ZnBeSeTe (P3m1, #156) by DFT-PBEsol → heat of formation -0.47 eV per atom
AgCu2HfSe4 (I-42m) by SevenNet-l3i5 (machine-learned potential) → average volume per atom 24.7 Å^3/atom
Sr$_3$RuFe$_2$O$_9$ (P4/mmm, #123) by rMS-RPBEl (remark: doubtful) → heat of formation -1.78 eV per atom
LiHg$_2$TlTe$_4$ (I$\bar{4}$2m, #121) by PBEsol+D3(BJ) (remark: doubtful: the gap is so narrow that the bands may be inverted) → directional harmonic mean hole mass ⟨1/m$_h$*⟩⁻¹ 0.093 m_0
VTaSi (I4/mmm, #139), on the lattice of ZrTaSi by DFT-PBEsol → calculated band gap 0.00 eV
WZ aluminum arsenide, +1% uniaxial strain along [0001] by DFT-PBEsol → calculated direct gap E$_g$,dir 1.776 eV [experiment: unstrained AlAs (phase not stated): smallest direct gap = 3.13 eV (4 K)]
Tl$_2$AuI$_3$Br$_2$ (P$\bar{1}$, #2) by DFT (LDA) (remark: doubtful: the gap is so narrow that the bands may be inverted) → CBM effective mass 0.12 m_0
CTe$_2$ (carbon ditelluride) (Pbcn, #60), at 2 GPa by HISS (remark: doubtful: it includes the strain energy of another functional's geometry) → enthalpy relative to the P42/mnm phase -29.48 meV/atom